Computed values

gaseous GaH2(NH2) (name: amidodihydridogallium) was studied in binary-encounter-Bethe (BEB) theory on Hartree-Fock orbitals with an ωB97M-V threshold (remark: not checked against measurements), where its maximum total ionisation cross section by electron impact equals 6.40 Å² and its electron kinetic energy at the ionisation cross-section peak (E_peak) equals 75 eV.

gaseous SiH2(OH) (name: dihydrido(hydroxo)silicon) was studied in binary-encounter-Bethe (BEB) theory on Hartree-Fock orbitals with an ωB97M-V threshold (remark: not checked against measurements), where its maximum total ionisation cross section by electron impact equals 5.69 Å² and its electron kinetic energy at the ionisation cross-section peak (E_peak) equals 71 eV.

gaseous In(OH)3 (name: trihydroxoindium) was studied in binary-encounter-Bethe (BEB) theory on Hartree-Fock orbitals with an ωB97M-V threshold (remark: not checked against measurements), where its maximum total ionisation cross section by electron impact equals 9.58 Å² and its electron kinetic energy at the ionisation cross-section peak (E_peak) equals 94 eV.

Within binary-encounter-Bethe (BEB) theory on Hartree-Fock orbitals with an ωB97M-V threshold, gaseous V(OMe)4 (name: tetramethoxovanadium) (remark: not checked against measurements; Hartree-Fock's electronic state may differ from DFT's) is found to have a maximum total ionisation cross section by electron impact of 20.2 Å² and an electron kinetic energy at the ionisation cross-section peak (E_peak) of 88 eV.

Within binary-encounter-Bethe (BEB) theory on Hartree-Fock orbitals with an ωB97M-V threshold, gaseous Ta(SH)3 (name: tris(sulfanyl)tantalum) (remark: not checked against measurements; Hartree-Fock's electronic state may differ from DFT's; a ground state's spin is unsure) is found to have a maximum total ionisation cross section by electron impact of 16.4 Å² and an electron kinetic energy at the ionisation cross-section peak (E_peak) of 62 eV.

gaseous BMe2(OiPr) (name: isopropoxydimethylborane) was studied in binary-encounter-Bethe (BEB) theory on Hartree-Fock orbitals with an ωB97M-V threshold (remark: not checked against measurements), where its maximum total ionisation cross section by electron impact equals 16.7 Å² and its electron kinetic energy at the ionisation cross-section peak (E_peak) equals 78 eV.

gaseous MgCp2 (name: bis(cyclopentadienyl)magnesium) was studied in binary-encounter-Bethe (BEB) theory on Hartree-Fock orbitals with an ωB97M-V threshold (remark: not checked against measurements), where its maximum total ionisation cross section by electron impact equals 24.2 Å² and its electron kinetic energy at the ionisation cross-section peak (E_peak) equals 70 eV.

Within binary-encounter-Bethe (BEB) theory on Hartree-Fock orbitals with an ωB97M-V threshold, gaseous WCl3Br2 (name: dibromotrichlorotungsten) (remark: not checked against measurements; its ionization threshold is unsure; Hartree-Fock's electronic state may differ from DFT's) is found to have a maximum total ionisation cross section by electron impact of 20.2 Å² and an electron kinetic energy at the ionisation cross-section peak (E_peak) of 70 eV.

gaseous SeF3 (name: selenium trifluoride) was studied in binary-encounter-Bethe (BEB) theory on Hartree-Fock orbitals with an ωB97M-V threshold (remark: not checked against measurements), where its maximum total ionisation cross section by electron impact equals 5.84 Å² and its electron kinetic energy at the ionisation cross-section peak (E_peak) equals 110 eV.

gaseous PFCl (name: chlorofluorophosphorus) was studied in binary-encounter-Bethe (BEB) theory on Hartree-Fock orbitals with an ωB97M-V threshold (remark: not checked against measurements), where its maximum total ionisation cross section by electron impact equals 6.93 Å² and its electron kinetic energy at the ionisation cross-section peak (E_peak) equals 77 eV.

gaseous FeCl(CO)2 (name: dicarbonylchloroiron) was studied in binary-encounter-Bethe (BEB) theory on Hartree-Fock orbitals with an ωB97M-V threshold (remark: not checked against measurements; Hartree-Fock's electronic state may differ from DFT's; a ground state's spin is unsure), where its maximum total ionisation cross section by electron impact equals 10.9 Å² and its electron kinetic energy at the ionisation cross-section peak (E_peak) equals 89 eV.

gaseous TaF5(SMe2) (name: (dimethyl sulfide)pentafluorotantalum) was studied in binary-encounter-Bethe (BEB) theory on Hartree-Fock orbitals with an ωB97M-V threshold (remark: not checked against measurements; Hartree-Fock's electronic state may differ from DFT's), where its maximum total ionisation cross section by electron impact equals 15.6 Å² and its electron kinetic energy at the ionisation cross-section peak (E_peak) equals 100 eV.